Calculated properties

When Li on Ga's site next to interstitial Li in wurtzite GaN (P63mc) (in its lowest form at each charge) is calculated with DD-r2SCAN (remark: not checked against measurements), the E(+/0) - E_VBM is 0.52 eV, the pressure dependence of the (+1/0) level above EV, d(ET − EV)/dP is -9 meV/GPa and the d[EC − ε(+1/0)]/dP is 47 meV/GPa.
We ran HSE06 on the C_O–Ti_Zr pair in monoclinic zirconium dioxide (P21/c) (in its lowest form at each charge) (remark: its two charges lie on unlike sites or axes; not checked against measurements) and found that its E(2+/2-) - E_VBM is 3.24 eV, its pressure dependence of the (+2/-2) level above EV, d(ET − EV)/dP is 8 meV/GPa and its d[EC − ε(+2/-2)]/dP is -11 meV/GPa.
We ran r²SCAN on the F_O–La_Hf pair in monoclinic hafnia (in its lowest form at each charge) (remark: its two charges lie on unlike sites or axes; one charge would lose its carrier to a band; not checked against measurements) and found that its E(+/0) - E_VBM is -0.03 eV, its pressure dependence of the (+1/0) level above EV, d(ET − EV)/dP is 9 meV/GPa and its d[EC − ε(+1/0)]/dP is -3 meV/GPa.
We ran G0W0@r2SCAN + r2SCAN+rVV10 relaxation energies on interstitial Pt in ZnTe (F-43m) (remark: a lower state may be missing; spin-orbit coupling matters here, and is left out; less sure for a partly filled d or f shell; not converged with the cell's size; not checked against measurements) and found that its E(+/0) - E_VBM is 0.30 eV.